First-principles data

r2SCAN meta-GGA run on BiGaIn4P4 (space group R3m) finished: mean atomic volume = 26.8 A^3/atom
HLE17 run on FeSc3Se6 (space group R-3) finished: largest local magnetic moment (spin contribution) = 3.639 μB
r2SCAN meta-GGA run on Nb3Si5C8 (space group P3m1), -1.2% uniaxial strain along [1-100] finished: density of electronic states g(E) within roughly 0.4 eV on either side of the Fermi level = 0.335 states/eV per atom, energy relative to the unstrained structure = 1.953 meV/atom, stress along the uniaxial loading direction (positive for tension) = -4.368 GPa
HSE06 hybrid DFT run on MgMnIr2 (space group R-3m) finished: net magnetic moment μ = 0.00 μB/atom